First-principles data

Li₃Zn₂Be₈B₃O₁₆ (space group P4̄, No. 81) was studied in DFT (r2SCAN), where its bulk modulus equals 199 GPa.
Within r²SCAN+rVV10 with HSE06 band edges, the 2D heterostructure SnS/arsenene is found to have a conduction-band edge of the top layer above that of the bottom layer of 0.542 eV.
ordered In₀.₈Ga₀.₂N (space group P2₁, No. 4) was studied in r²SCAN, without spin-orbit coupling, at 300 K, where its m*_DOS,e equals 0.04 m₀ and its density of states effective mass of holes m_dh equals 2.49 m₀.
Within r²SCAN+rVV10, P42/mnm TaO2(100) on Pmc21 AlGaN2(100) [wurtzite (11-20)] (remark: this method failed a lab check: work of separation) is found to have a work per unit area to separate the interface into two free surfaces of 3.03 J m⁻².
Within r²SCAN+rVV10 with HSE06 band edges, MgO (100) contacted by TiN (100), fit 2 (remark: this method failed a lab check: a barrier's change between two metals on one substrate) is found to have a Schottky barrier Φ_n of 2.85 eV and a Schottky barrier Φ_p of 3.85 eV.
Within r²SCAN+rVV10 with HSE06 band edges, the MgO (100)/TcP₃ (100) heterointerface is found to have a valence-band edge of the film above that of the substrate of -1.37 eV and a conduction-band edge of the film above that of the substrate of 4.37 eV.
In0.9375Ga0.0625As/In0.3125Al0.6875As0.875P0.125 on AlAs0.375Sb0.625(001) was studied in HSE06 + SOC, where its conduction-band edge of the second layer above that of the first layer equals 0.963 eV, its valence-band edge of the first layer above that of the second layer equals 0.275 eV, its calculated band gap of the first layer equals 0.334 eV and its calculated band gap of the second layer equals 1.57 eV.
Within r²SCAN+rVV10 with HSE06 band edges, Fm-3m LiF(100) on I23 Bi12SiO20(110) is found to have a valence-band edge of the film above that of the substrate of -3.10 eV and a conduction-band edge of the film above that of the substrate of 5.38 eV.
NbIr₃ (100) grown on ZnTe (100) was studied in r²SCAN+rVV10, where its shortest nearest-neighbor distance across the interface equals 2.51 Å and its interfacial dipole shift equals -0.839 eV.
the MgWO₄ (110)/MgNb₂O₆ (010) heterointerface, fit 2 was studied in r²SCAN+rVV10 with HSE06 band edges, where its valence-band edge of the film above that of the substrate equals 0.533 eV and its conduction-band edge of the film above that of the substrate equals 0.165 eV.
Within r²SCAN+rVV10 with HSE06 band edges, HfS2 on ZrS2 is found to have a conduction-band edge of the top layer above that of the bottom layer of 0.135 eV.
Mo (110) on an Al-terminated Ti₃AlC₂ (0001) substrate was studied in r²SCAN+rVV10, where its reversible work per unit area to separate the interface into two free surfaces equals 4.16 J m⁻², its W_adh (upper limit 2 × metal surface energy) equals 4.16 J m⁻², its Young–Dupré contact angle equals 76.4 ° and its interfacial separation equals 2.19 Å.
Within r²SCAN+rVV10, AgBr (100) grown on BaSnO₃ (100) is found to have a work per unit area to separate the interface into two free surfaces of 1.07 J m⁻², a shortest nearest-neighbor distance across the interface of 2.70 Å and an interfacial dipole shift of 0.893 eV.
Within r²SCAN+rVV10, cubic TaN (100) grown on NaF (100), fit 2 is found to have a shortest nearest-neighbor distance across the interface of 2.28 Å and an interfacial dipole shift of 1.42 eV.
Within r²SCAN+rVV10 with HSE06 band edges, Ni (111) on a BeO (101̄0) substrate is found to have a Schottky barrier Φ_n of 5.33 eV.
Within HSE06 + SOC, Ge/Si0.1875Ge0.8125 on Si0.1875Ge0.8125(110) is found to have a conduction-band edge of the second layer above that of the first layer of 0.0821 eV, a valence-band edge of the first layer above that of the second layer of 0.196 eV, a calculated band gap of the first layer of 0.662 eV and a calculated band gap of the second layer of 0.940 eV.
Within r²SCAN+rVV10 with HSE06 band edges, the TiO₂ (101) (I4₁/amd)/Ba₃SiO₅ (112) heterointerface, fit 2 is found to have a valence-band edge of the film above that of the substrate of -2.35 eV and a conduction-band edge of the film above that of the substrate of -3.70 eV.
WSSe on PtSeS was studied in r²SCAN+rVV10 with HSE06 band edges (remark: this method failed a lab check: barrier for holes), where its valence-band edge of the bottom layer above that of the top layer equals -1.40 eV.
Within r²SCAN+rVV10, Au (110) grown on Sb₂Se₃ (100) (remark: this method failed a lab check: work of separation) is found to have a work per unit area to separate the interface into two free surfaces of 0.837 J m⁻².
bilayer Au2S was studied in r²SCAN+rVV10, where its normal traction–separation stiffness equals 69.3 GPa/nm, its in-plane interlayer spring constant per unit area (k_∥) equals 6.56 GPa/nm and its z_min(upper-layer nuclei) − z_max(lower-layer nuclei) equals 1.62 Å.
SrTiO₃ (100) contacted by NbPd₃ (001) was studied in r²SCAN+rVV10 with HSE06 band edges (remark: this method failed a lab check: a barrier's change between two metals on one substrate), where its Schottky barrier Φ_n equals 0.186 eV and its Schottky barrier Φ_p equals 3.15 eV.
P-3m1 MgI2(0001) on P42/nmc ZrO2(001), fit 3 was studied in r²SCAN+rVV10, where its work per unit area to separate the interface into two free surfaces equals 0.257 J m⁻², its shortest nearest-neighbor distance across the interface equals 3.39 Å and its interfacial dipole shift equals -0.364 eV.
the BeO (101̄0)/BaF₂ (110) heterointerface, fit 2 was studied in r²SCAN+rVV10 with HSE06 band edges, where its valence-band edge of the film above that of the substrate equals 3.39 eV and its conduction-band edge of the film above that of the substrate equals 4.15 eV.
CuMg₂AlS₄ (space group Pmn2₁, No. 31) was studied in DFT (r2SCAN), where its volume equals 20.5 A^3/atom.